DFT results

2H-Te$_{2}$W was studied in DFT-LDA, where its volume equals 24 Å³ per atom.